With RPBE+D3, we obtain for InBi in Pmmn ((001) plane strained biaxially by -3%) an electronic density of states at the Fermi level N(E<sub>F</sub>) of 0.451 states/eV per atom.
With DFT-PBEsol, we obtain for RuCoGa<sub>2</sub> in P4/mmm an electronic density of states at the Fermi level N(E<sub>F</sub>) of 0.483 states/eV per atom and an average electron speed at the Fermi level of 4.213 10⁵ m/s.
With DFT (LDA), we obtain for NbSeTe in R3m (on the lattice of MoSeTe) an electronic density of states at the Fermi level N(E<sub>F</sub>) of 1.312 states/eV per atom and an average electron speed at the Fermi level of 2.156 10⁵ m/s.
With DFT-PBEsol, we obtain for TlAuNAs in R3m (at 3 GPa) an electronic density of states at the Fermi level N(E<sub>F</sub>) of 0.486 states/eV per atom and an average electron speed at the Fermi level of 6.702 10⁵ m/s.
Calculations on Ga<sub>2</sub>NSb in P3m1 with DFT-PBE (remark: doubtful) yield an electronic density of states at the Fermi level N(E<sub>F</sub>) of 0.377 states/eV per atom.
With DFT-PBE, we obtain for rock-salt TiN in Fm-3m (at 6 GPa) an electronic density of states at the Fermi level N(E<sub>F</sub>) of 0.419 states/eV per atom and an average electron speed at the Fermi level of 7.171 10⁵ m/s.
Calculations on SiTi in Fm-3m ((001) plane strained biaxially by -0.5%) with DFT-PBEsol yield an electronic density of states at the Fermi level N(E<sub>F</sub>) of 0.283 states/eV per atom, an average electron speed at the Fermi level of 3.187 10⁵ m/s and a mean in-plane stress σ<sub>∥</sub> (positive = tensile) of -1.574 GPa.
Calculations on Pd<sub>2</sub>AuAg in C2/m (pressure: 15 GPa) with DFT-PBEsol yield an electronic density of states at the Fermi level N(E<sub>F</sub>) of 0.537 states/eV per atom and an average electron speed at the Fermi level of 5.630 10⁵ m/s.
Calculations on Pd<sub>3</sub>PtGe<sub>2</sub>V<sub>2</sub> in Pm with DFT-PBEsol yield an electronic density of states at the Fermi level N(E<sub>F</sub>) of 0.751 states/eV per atom, a spin polarization P close to the Fermi level of 52.74 % and a maximum local spin moment of 1.184 μ_B.
Calculations on PtNiSi in P6<sub>3</sub>/mmc with DFT-r2SCAN yield an electronic density of states at the Fermi level N(E<sub>F</sub>) of 0.494 states/eV per atom.
With PBE+D3, we obtain for BePbAs<sub>2</sub> in R3m (with the lattice vectors of BeSnAs<sub>2</sub>) an electronic density of states at the Fermi level N(E<sub>F</sub>) of 0.100 states/eV per atom.
Calculations on Pd2Cu2InGa in P-6m2 with revTPSS yield an electronic density of states at the Fermi level N(E<sub>F</sub>) of 0.368 states/eV per atom.
With r2SCAN+rVV10, we obtain for PtNiSi<sub>2</sub> in Pmc2<sub>1</sub> an electronic density of states at the Fermi level N(E<sub>F</sub>) of 0.228 states/eV per atom.
With DFT-r2SCAN, we obtain for Sr<sub>2</sub>ZrRuO<sub>6</sub> in P4/mmm (input structure in space group P4mm) an electronic density of states at the Fermi level N(E<sub>F</sub>) of 0.243 states/eV per atom, a spin polarization P close to the Fermi level of -90.03 % and a maximum local spin moment of 1.194 μ_B.
Calculations on HfTiN2 in Pmmn (at 1.5 GPa) with DFT (LDA) yield an electronic density of states at the Fermi level N(E<sub>F</sub>) of 0.297 states/eV per atom.
Calculations on FeNbSe<sub>4</sub> in Cm ((100) plane strained biaxially by -0.5%) with DFT (LDA) yield an electronic density of states at the Fermi level N(E<sub>F</sub>) of 0.371 states/eV per atom.